Q: What does a collision-limit estimate on r²SCAN-D4//PBE0-D3(BJ) give for the gas-phase reaction LiCl → Li + Cl (remark: not checked against measurements)?
A: The log₁₀ of the upper-bound high-pressure-limit rate coefficient in s⁻¹ at 200 °C is -35.9, the log₁₀ of the upper-bound high-pressure-limit rate coefficient in s⁻¹ at 300 °C is -27.0 and the log₁₀ of the upper-bound high-pressure-limit rate coefficient in s⁻¹ at 400 °C is -20.8.

Task: estimate the r²SCAN on r²SCAN+rVV10 geometries result for a surface Ru atom (bonded to 9 Ru, and to O and Ru of the adsorbate; 0.1 Å above the adsorbate-free surface's top heavy atom) beside the adsorbed product of the step RuO4 → RuO3* + O* on bare Ru(0001) slab (coverage 0.99 per nm²) (remark: the product may have lower forms).
Answer: ground-state Bader charge of Ru 0.17 e and Bader atomic charge q(Ru) in the core-hole final state, hole charge counted -0.14 e

Q: What does rev-vdW-DF2 give for an adlayer of Cp on Si-terminated tetragonal WSi2(112) (1.66 nm² cell)?
A: The work function at a coverage of 2.4 per nm² is 4.42 eV, the mean Bader charge per adsorbate at 2.4 per nm² is -1.12 e, the work function at a coverage of 3.0 per nm² is 4.44 eV, the mean Bader charge per adsorbate at 3.0 per nm² is -0.81 e, the work function at a coverage of 3.6 per nm² is 4.46 eV and the mean Bader charge per adsorbate at 3.6 per nm² is -0.61 e.

Task: estimate the harmonic transition-state theory on RPBE//rev-vdW-DF2 result for surface decomposition of SiF$_2$I$_2$* to SiF$_2$I* + I* on the Si termination of NbSi$_2$(10$\bar{1}$2) (remark: the saddle is mainly another motion than the bond's breaking; the reactant is unbound in this method, so this means little).
Answer: decadic logarithm of the forward rate coefficient in s⁻¹ at 200 °C 9.9, decadic logarithm of the forward rate coefficient in s⁻¹ at 300 °C 10.3 and decadic logarithm of the forward rate coefficient in s⁻¹ at 400 °C 10.7